PBEsol gives Pb2ZnSSe2 in No. 8 an electron band mass of 0.31 m₀.
WC gives HfSi3O8 in No. 5 (uniaxially strained by +1.6% along [001], zero transverse strain) an electron band mass of 0.76 m₀.